crystal; space group; system; theory; remark; specific surface energy [J/m2]
orthorhombic dimanganese boride; -; (115) slab; r2SCAN; -; 2.79
orthorhombic AgSbTe; Pnma; (201) slab; r2SCAN+rVV10; perhaps lowered by a distortion; 0.35
orthorhombic HfVW; Imma; (211) slab; r2SCAN; -; 2.73
monoclinic Mn4Al5; C2/m; (010) slab; r2SCAN; -; 1.72
monoclinic Y2PtZn; P2_1/m; (100) slab; r2SCAN; -; 0.98
rhombohedral Ti5Ga2C3; R-3m; (01-15) slab; r2SCAN; -; 2.20
Gd2IrHg; Fm-3m; (111) surface; r2SCAN+rVV10; -; 1.19
monoclinic ZrFe5Si3; P2_1/m; (001) slab; r2SCAN; -; 1.96
cubic nickel germanate; Fd-3m; (100) slab; r2SCAN; -; 1.60
hexagonal Co7Zn; P-6m2; (30-31) slab; r2SCAN; -; 2.26
Mg5Ta3N8; R-3m; (01-12) surface; r2SCAN; -; 1.28
ZrSnTe4; P2/m; (001) surface; r2SCAN; -; 0.04
triclinic K2GeSe3; P-1; (210) slab; r2SCAN; -; 0.17
Ca4As2S; I-42d; (001) surface; r2SCAN; perhaps lowered by a distortion; 0.84
hexagonal NaNbO2; P6_3/mmc; (0001) slab; r2SCAN; -; 1.16
MoNiP8; P-31c; (0001) surface, no spin; r2SCAN; -; 1.04